Computed values

## reaction Ru(C6H6)(chd)* + O* → Ru(C6H6)* + cyclo[CH(O)CH2CH2CHCHCH]* on Ru(0001) precovered with 5.0 O per nm², 1.59 nm² cell, chd: 1,3-cyclohexadiene
harmonic transition-state theory on rev-vdW-DF2 results
remark: this method missed its lab check on clean surfaces' barriers; only an estimate, as no saddle converged; may be too fast, as any rise to the separated fragments isn't counted
log10(k_f/s⁻¹) at 200 °C, per site at unit coverages: -35.5
log10(k_f/s⁻¹) at 300 °C, per site at unit coverages: -26.9
log10(k_f/s⁻¹) at 400 °C, per site at unit coverages: -20.9